Simulation summary

Formula	Symmetry	Method	Result
monoclinic MgH$_{4}$S$_{2}$Cl$_{2}$	C2/m, monoclinic	r²SCAN+rVV10 shifted to the HSE06 gap	refractive index at 589 nm in a direction 43° from the a axis 1.71; RI at 589 nm (along b) 1.78; n (λ = 589 nm, E at 45° to c) 1.81
tetragonal TmNi2Si2	I4/mmm, no. 139	r²SCAN	plasma frequency 5.11 eV; Fermi velocity v$_{F}$ (rms) 4.77 ×10⁵ m/s; resistivity–mean free path product (ρλ) 9.99 ×10⁻¹⁶ Ω m²; plasma frequency along the direction where it is lowest 4.62 eV; maximum plasma frequency 5.98 eV; figure of merit ρλ along the optimal transport axis 7.82 ×10⁻¹⁶ Ω m²